First-principles data

[LAK on r²SCAN geometries] amorphous InGaZnO4 (cooled at 270 K/ps), O atom (bonded to 1 In, 2 Ga and 1 Zn; 2.68 Å from the defect) at an O vacancy holding two H (charge +2; as one H on metal and a hydroxyl; the missing O was bonded to 2 In and 2 Zn; nearest metals Zn at 1.7 Å, Zn at 1.9 Å, In at 2.9 Å, In at 3.4 Å and Ga at 3.5 Å) (remark: such values missed their lab check; a learned potential made the glass; includes a lasting rearrangement of the glass): ¹⁷O NMR quadrupolar coupling parameter C_Q = 2.74 MHz